DFT results

Al3Ni2PtCo2 [Cmmm, No. 65], neutral Ni-on-Pt antisite defect (NiPt), supercell size: 32 atoms, reference: pure elements | optB86b-vdW (remark: doubtful: it includes the strain energy of another functional's geometry) | formation energy: 0.26 eV
TiTaSn [I4/mmm], (001) surface, 14.6 Å film | TASK | vacuum work function: 3.62 eV
(001)-oriented PtYbGe surface [Pnma, No. 62], film 11.2 angstroms in thickness | TM | density of states N(E) averaged over approximately EF ± 0.2 eV: 0.510 states/eV per atom
MoP2 [Cmc21] | TM | density of states N(E) averaged over approximately EF ± 0.4 eV: 0.182 states/eV per atom
(100)-oriented AlGaBa surface [P4/nmm, No. 129], film 6.7 angstroms in thickness | SCAN+rVV10 (remark: doubtful) | vacuum work function: 3.00 eV
Ti2CO, (110) film, about 8 Å thick | DFT-PBEsol | lattice parameter a: 6.001 Å | lattice constant b: 8.649 Å | average nearest-neighbor distance: 2.016 Å | thickness between the outermost atoms: 6.050 Å
LaSbO4 [C2/c, No. 15], substitutional P on the O site (PO) (4-fold site), 1-in-16 replacement | HISS | calculated E_LUMO − E_HOMO: 2.011 eV | net magnetic moment of the simulation cell (spin only): 1 μ_B | maximum local spin moment: 0.490 μ_B
Sn2Ge9Si [P3m1, No. 156], substitutional Sb on the Ge site (SbGe) (site 7 of 9), 1-in-36 replacement | DFT-HSE06 | calculated E_LUMO − E_HOMO: 0.000 eV
PdRh2La2 [P4/mbm, No. 127] | DFT-r2SCAN | formation energy from the elements: -0.72 eV/atom
(11-20)-oriented AlCuF6 surface [R-3, No. 148], film 7.3 angstroms in thickness | DFT-HSE06 | calculated E_gap: 1.75 eV
Ni3Cu [C2/m] | DFT-PBEsol | min. internuclear distance: 2.443 Å
InZn2AgSc4 [R-3m, No. 166], substitutional Ga on the Zn site (GaZn), 1-in-8 replacement | DFT-r2SCAN | density of states N(E) averaged over approximately EF ± 0.4 eV: 0.740 states/eV per atom
ordered Al0.125Ga0.875P0.5As0.5 [P-1, No. 2] | PET-OMat-S (machine-learned potential) | mean atomic volume: 18.4 Å³/atom
ordered Ga0.625Al0.375Te0.125Se0.875 [P3m1, No. 156] | r2SCAN+D3(BJ) | formation energy from the elements: -0.69 eV/atom
Sn3SbBi3 [P-1], neutral Bi vacancy (next to 2 Bi, 1 Sb and 3 Sn), 28-atom cell | DFT-PBEsol | density of states N(E) averaged over approximately EF ± 0.4 eV: 0.568 states/eV per atom
Co4Pt3Ni [Immm] | DFT-HSE06 | calculated E_gap: 0.00 eV
(010)-oriented InNi4Sb surface [Cmcm, No. 63], film 8.7 angstroms in thickness | vdW-DF-C09 | density of states N(E) averaged over approximately EF ± 0.2 eV: 0.903 states/eV per atom
(10-10)-oriented SnRh2Ba surface [P6_3/mmc, No. 194], film 3.9 angstroms in thickness | PET-OMAD-S (machine-learned potential) | surface energy γ: 1.22 J/m2
SnMnF6 [P-1, No. 2] | r2SCAN+rVV10 (remark: doubtful: it relaxed to a cell whose proportions differ from the given one's by over 8%) | maximum local spin moment: 4.420 μ_B
NbTiSi4 [F222, No. 22] | rev-vdW-DF2 (remark: doubtful: it includes the strain energy of another functional's geometry) | formation energy from the elements: -0.55 eV/atom
Ca2Mn2VO8 [C2] | r2SCAN+rVV10 | calculated E_gap: 0.72 eV
(100)-oriented ordered Cs0.5Rb0.5BrF surface [I4mm, No. 107], film 10.4 angstroms in thickness | DFT (LDA) (remark: doubtful: it includes the strain energy of another functional's geometry) | surface energy γ: 0.30 J/m2
CaO4Cl2 [Ccce, No. 68], sheet, 1L | HSE06+D3 | cleaving energy: 0.19 J/m2
Al2B4N5P [R3, No. 146], sheet, 2L | HSE06+D3 | average nearest-neighbor distance: 1.555 Å | thickness between the outermost atoms: 10.09 Å | average spacing between adjacent layers: 6.577 Å
AlCu3Ni4 [Pmm2, No. 25], substitutional Sn on the Al site (SnAl), 1-in-4 replacement | DFT-PBEsol | energy of substitution: 1.60 eV
Hf7TiCo4Au4 [Cm] | SevenNet-0 (machine-learned potential) | mean atomic volume: 18.0 Å³/atom
Al3CuRu2, (010) film, slab thickness ca. 12 Å, Miller indices {110} in the underlying cubic lattice, W substitution at the outermost Ru positions | HISS | density of states N(E) averaged over approximately EF ± 0.2 eV: 0.275 states/eV per atom
La2Te3MoO12 [Pnma, No. 62], substitutional Sb on the Te site (SbTe) (6-fold site), 1-in-12 replacement | HLE17 (remark: doubtful: differences from other cells or methods may come from unequal k-meshes, smearings or other settings) | maximum local spin moment: 0.246 μ_B
Y4Ag3Zn [P4/mmm], Au substituting for Zn, 1 in 4 | DFT-HSE06 | energy of substitution: -0.96 eV
In5Rh4Ir [P4/mmm, No. 123] | MACE-MPA-0 (machine-learned potential) | mean atomic volume: 17.0 Å³/atom
AgAu2RhMg4 [R-3m, No. 166], neutral Rh-on-Mg antisite defect (RhMg) (next to 3 Ag, 4 Au, 6 Mg and 1 Rh), 32-atom host supercell | TPSS | density of states N(E) averaged over approximately EF ± 0.4 eV: 0.395 states/eV per atom
WMoSi4C6 [P3m1], neutral C vacancy (site 2 of 6), 48-atom cell | TM | density of states N(E) averaged over approximately EF ± 0.4 eV: 0.329 states/eV per atom